Simulation summary

stannite-type CZTSe / revPBE / formation energy from the elements -0.36 eV atom⁻¹; vs lab value: Cu2ZnSnSe4 (I-4): formation enthalpy = -391.91 kJ/mol (298 K, calorimetry from elements)
Sc5Ge3 (P63/mcm) / HSE06 hybrid DFT / formation energy from the elements -0.91 eV atom⁻¹
Rh2Si (Pnma) / BEEF-vdW, with its ensemble's spread / formation energy from the elements -0.71 eV atom⁻¹
hexagonal Pd2Ge (P-62m) / PET-OMATPES (a learned potential that was trained on r²SCAN), at its own relaxed structure and not DFT's / formation energy from the elements -0.52 eV atom⁻¹
wakefieldite-(Nd) (neodymium vanadate) / r²SCAN+rVV10 / formation energy from the elements -3.29 eV atom⁻¹
Tl-2212 (Tl-2212) / B3LYP / formation energy from the elements -1.63 eV atom⁻¹
matlockite-type barium fluorochloride (P4/nmm) / revPBE+D3 / formation energy from the elements -3.40 eV atom⁻¹
vulcanite CuTe (Pmmn) / rVV10 / formation energy from the elements 0.00 eV atom⁻¹; vs lab value: formation enthalpy = -0.13 eV/atom (298 K)